{"compound": "Na3Ru4O12", "space_group": "P1", "method": "r²SCAN", "volume per atom [Å^3/atom]": 13.0}
{"compound": "AlSi23C23N", "space_group": "P3m1", "method": "r²SCAN", "net magnetization [μB per atom]": 0.00}
{"compound": "t-sodium thioantimonate", "method": "r²SCAN", "formation energy per atom [eV per atom]": -0.94}
{"compound": "Ru4AlSi3", "space_group": "P4/mmm", "method": "r²SCAN", "shear modulus [GPa]": 127, "Young's modulus E [GPa]": 328}
{"compound": "SrNiO2", "space_group": "P212121", "system": "(110) surface, no spin", "method": "r²SCAN", "surface energy γ [J/m^2]": 1.40}
{"compound": "copper metavanadate", "space_group": "Cmmm", "system": "(100) slab", "method": "r²SCAN", "surface energy γ [J/m^2]": 0.40}
{"compound": "BaCu2ZrS4", "space_group": "P2221", "method": "r2SCAN+rVV10", "shear modulus [GPa]": 20, "Young's modulus E [GPa]": 51}
{"compound": "TbLuBr3", "space_group": "Pbam", "method": "r2SCAN+rVV10", "volume per atom [Å^3/atom]": 33.5}